Computed values

| Formula | Symmetry | Method | Remark | Energy relative to the composition-weighted average of AgIn2NiBi2 and AgIn2NiSb2 in their F222 forms [meV atom⁻¹] |
|---|---|---|---|---|
| Ag2In4Ni2Bi3Sb | C2 | r²SCAN | doubtful: the cell and its end members may not have kept one structure | -4.839 |